Q: What does RPBE//rev-vdW-DF2 give for the dissociation of adsorbed CH3CHCH2 into adsorbed CH3CHCH and H on Mo(111)?
A: The forward activation barrier from the adsorbed reactant is 0.67 eV and the transition-state energy relative to the gas-phase reactant is 0.13 eV.

Q: What does optB88-vdW//rev-vdW-DF2 give for CH3N(CH)NH2* dissociation into CH3NCH* and NH2* on Rh(111) (remark: the same calculation in rev-vdW-DF2 missed its lab check)?
A: The forward activation barrier from the adsorbed reactant is 0.20 eV.

Task: estimate the r2SCAN+rVV10//rev-vdW-DF2 result for RuO(acac)* → RuO* + acac* on Ru(10-15) (acac: acetylacetonate) (remark: the same calculation in rev-vdW-DF2 missed its lab check).
Answer: forward activation barrier from the adsorbed reactant 0.93 eV

Q: What does RPBE//rev-vdW-DF2 give for the reaction CCH2OH* → CCHOH* + H* on Ir(111)?
A: The forward activation barrier from the adsorbed reactant is 0.65 eV.

Task: estimate the RPBE//rev-vdW-DF2 result for the dissociation of CH3I* into CH3* and I* on Si-terminated hexagonal MoSi2(10-11).
Answer: forward activation barrier from the adsorbed reactant 0.81 eV and transition-state energy relative to the gas-phase reactant 0.88 eV